DFT results

compound & space group & system & functional & remark & result \\
\hline
Sr4SnSe5 & I4 & at 600 K & r2SCAN+rVV10 & - & 3rd-order/2nd-order force ratio in percent for thermal displacements with classical statistics 29; percentage share of four-phonon interactions in the scattering of heat-conducting phonons 25; percentage of lattice thermal conductivity from wave-like tunnelling 25 \\
Al1 H3 O3 & P212121, no. 19 & - & r²SCAN & - & position of the strongest infrared absorption band 3225 cm^-1; integrated intensity of the strongest infrared absorption band 1101 km/mol; total IR intensity 6496 km/mol; wavenumber of the highest-lying longitudinal polar phonon 3614 cm^-1 \\
In1 Nb2 Rh2 Sb1 & I-42d, no. 122 & - & r2SCAN+SOC & The undoped crystal's own electrons and holes change the coefficient by 10 μV/K or more up to 10¹⁸ per cm³ at 600 K and up to 10¹⁹ at 900 K, and the second set's often at heavier doping and lower temperature too. Those values hang on the gap, and on giving electrons and holes the same relaxation time. HSE06 gives these bands a gap of 0.82 eV & thermoelectric power of the undoped crystal at 300 K -89 uV/K; thermoelectric power of the undoped crystal at 600 K -50 uV/K; thermoelectric power of the undoped crystal at 900 K -35 uV/K \\
Ag1 Gd1 Se2 & I41md, no. 109 & - & r2SCAN+rVV10 and PBEsol & - & position of the strongest infrared absorption band 177 cm^-1; integrated intensity of the strongest infrared absorption band 421 km/mol; total IR intensity 1074 km/mol; wavenumber of the highest-lying longitudinal polar phonon 206 cm^-1 \\
Al1 Fe1 Rh1 Ti1 & F-43m, no. 216 & - & r²SCAN & - & vibrational free energy at 50 K 47 meV/atom; vibrational free energy at 100 K 46 meV/atom; vibrational free energy at 200 K 36 meV/atom; vibrational free energy at 298 K 17 meV/atom; vibrational free energy at 600 K -81 meV/atom; vibrational free energy at 1000 K -271 meV/atom \\
F3 O1 V1 & P21/c, no. 14 & - & r2SCAN+rVV10 & - & c_v at 298 K 0.764 J/(g K) \\
Ag1 Al1 Ge2 O6 & C2/c, no. 15 & - & r²SCAN & - & electron Fröhlich coupling constant 2.20; electron polaron binding energy 113 meV; electron effective mass including polaronic renormalisation 0.63 m0; Fröhlich electron-phonon coupling parameter for holes 6.80; average LO phonon energy 50 meV \\
Ba3 O9 Rh2 & R-3c, no. 167 & at 300 K & r²SCAN & - & frequency below which phonons contribute 50% of κ_L in 100 nm grains 57 cm^-1; frequency below which phonons contribute 90% of κ_L in 100 nm grains 228 cm^-1 \\
Fe1 Se2 V1 & P-4m2, no. 115 & at 300 K & r2SCAN+rVV10 & - & frequency below which phonons contribute 50% of κ_L in 100 nm grains 62 cm^-1; frequency below which phonons contribute 90% of κ_L in 100 nm grains 152 cm^-1 \\
Ca1 Mn2 N1 P1 & Cmcm, no. 63 & - & r²SCAN & - & one-dimensional r.m.s. amplitude of vibration of calcium atoms at 0 K 0.048 Å; one-dimensional r.m.s. amplitude of vibration of manganese atoms at 0 K 0.041 Å; one-dimensional r.m.s. amplitude of vibration of phosphorus atoms at 0 K 0.047 Å; one-dimensional r.m.s. amplitude of vibration of nitrogen atoms at 0 K 0.058 Å \\
F1 P1 Sr1 Zn1 & P4/nmm, no. 129 & at 600 K & r²SCAN & - & single-grain lattice thermal conductivity κ_l (a axis, 100 nm grain) 2.7 W/m-K; b-axis lattice thermal conductivity of a single 100 nm grain 2.7 W/m-K; grain-interior phonon thermal conductivity parallel to c at 100 nm grain size 1.5 W/m-K \\
Mn1 S8 Ti3 & R-3m, no. 166 & - & HSE & - & ε_∞ 12.4; refractive index (RI) 3.53; birefringence 1.702; optical reflectivity at photon energies below E_g 0.312; electronic polarizability 44.4 Å³ per formula unit \\
P3 Sc1 Sr3 & Pnma, no. 62 & - & r2SCAN and r2SCAN+rVV10 & - & low-frequency dielectric constant 14.8 \\
Co1 Cs2 Se2 & Ibam, no. 72 & - & r2SCAN+rVV10 and HSE06 & - & wavenumber of the highest-lying longitudinal polar phonon 246 cm^-1 \\
As1 In3 Se3 & Pmn21, no. 31 & at 600 K & r2SCAN+rVV10 & - & median heat-carrier speed in the most thermally conductive direction 1.2 km s⁻¹; median lifetime of heat-carrying phonons along the direction of highest thermal conductivity 5.0 ps \\
scheelite-type LiBiF4 & - & - & r²SCAN & - & electron Fröhlich coupling constant 6.67; Fröhlich electron-phonon coupling parameter for holes 10.8; average LO phonon energy 51 meV \\